Simulation summary

CuV3O8 (C2/m) | r2SCAN (remark: doubtful) | cell parameter a: 8.232 Å | length of lattice vector b: 5.544 Å | c-axis lattice parameter: 6.360 Å | density ρ: 3.949 g/cc | mean nearest-neighbour (NN) spacing: 1.733 Å | lattice angle β of the conventional cell: 93.72 degrees
CHCl3 (P63), at 8 GPa | HSE06+D3 | cell parameter a: 5.474 Å | c-axis lattice parameter: 5.807 Å | density ρ: 2.631 g/cc | mean nearest-neighbour (NN) spacing: 1.471 Å | average distance from the Cl site to its first coordination shell: 1.733 Å
In2Ga5PSb6 (R3m), at 0.5 GPa | r2SCAN | cell parameter a: 4.343 Å | c-axis lattice parameter: 74.79 Å | density ρ: 5.462 g/cc | mean nearest-neighbour (NN) spacing: 2.623 Å | shortest center-to-vertex distance in the Sb coordination polyhedron: 2.641 Å | distance from Sb to its farthest first-shell neighbor: 2.811 Å
PbCd3S3Se (R3m), at 6 GPa | HSE06 | cell parameter a: 4.097 Å | c-axis lattice parameter: 42.91 Å | density ρ: 5.748 g/cc | mean nearest-neighbour (NN) spacing: 2.524 Å | shortest center-to-vertex distance in the Cd coordination polyhedron: 2.479 Å | distance from Cd to its farthest first-shell neighbor: 2.568 Å